First-principles data

CdZn3S4 (space group R3m), at 6 GPa
functional: OFR2
volume: 19 Å³/atom

ZnPb<sub>3</sub>S<sub>3</sub>Se (space group R3m, no. 160)
functional: HISS
remark: doubtful: it relaxed to a cell whose proportions differ from the given one's by over 8%
volume: 26 Å³/atom

TaW5Nb2 (space group I4/mmm)
functional: PET-OMat-S (machine-learned potential)
volume: 17 Å³/atom

Rh<sub>2</sub>PtAl (space group P4/mmm, no. 123)
functional: r²SCAN
volume: 14 Å³/atom

Mg<sub>5</sub>CdS<sub>2</sub>Se<sub>4</sub> (space group P1, no. 1)
functional: GGA-PBEsol
volume: 25 Å³/atom

ordered LiCdBr<sub>0.5</sub>Cl<sub>2.5</sub> (space group P1, no. 1)
functional: r²SCAN
volume: 22 Å³/atom

KIrS2 (space group R-3m)
functional: r²SCAN
volume: 24 Å³/atom

Cu<sub>2</sub>HgSiSe<sub>4</sub> (space group I-42m, no. 121), -1.5% (001) biaxial strain
functional: PBEsol+D3(BJ)
volume: 21 Å³/atom